First-principles data

Crystal, Symmetry, Method, Computed minimum vertical gap between the valence and conduction bands [eV], Computed band gap in the presence of spin-orbit coupling [eV]
C10H7N5O2, Cc, DFT-HSE06, 2.40, 2.38